{"formula": "AlIn3PAs3", "sg": "Cm", "xc": "DFT (r2SCAN)", "ΔEf [eV/atom]": -0.2}